Mo(111) with adsorbed Mo(CO)2 | rev-vdW-DF2 | shortest bond from adsorbate Mo to surface Mo 2.44 Å | shortest bond from adsorbate C to surface Mo 2.08 Å | shortest bond from adsorbate O to surface Mo 2.09 Å | longest Mo-C bond length within the adsorbate 2.16 Å | longest C-O bond length within the adsorbate 1.37 Å | Mo-O bond length within the adsorbate 2.12 Å